DFT results

SiO2 on 4H-SiC(11-20), Si vacancy (charge -3; spin moment 1 μB; 6.8 Å into the 4H-SiC from the interface; nearest its centre are C at 2.0 Å, C at 2.1 Å and C at 2.1 Å) in a stack; PBEsol on HSE06 geometries (remark: atoms' shifts narrowly missed their lab check; one small model of the interface); defect-induced initial-state Si 2p binding-energy shift for one atom 3.0 Å from the defect center (highest value among 3 site types at that distance): -1.38 eV; defect-induced Si 2p core-level binding energy shift (initial-state approximation, single atom at 3.1 Å from the defect centre, lower-valued of 2 groups there): -1.51 eV; defect-induced Si 2p core-level binding energy shift (initial-state approximation, mean of 3 atoms at 3.1 Å from the defect centre, higher-valued of 2 groups there): -1.20 eV; defect-induced initial-state C 1s core-level shift for one atom 3.2 Å from the defect center: -1.25 eV